- c-boron nitride, vacancy on the nitrogen sublattice neighboring silicon substituting for boron (V_N–Si_B), charge -1, spin 1/2, about C1 symmetry, nucleus: B with 4 N at 1.54 to 1.57 Å, 2.48 Å from the atom with the most spin: DFT-HSE06 (remark: in a test radical the isotropic part was over 25% off the all-electron value) isotropic ¹¹B hyperfine coupling constant 12.3 MHz, axial part b of the boron-11 hyperfine tensor (where A∥ = a + 2b) 1.79 MHz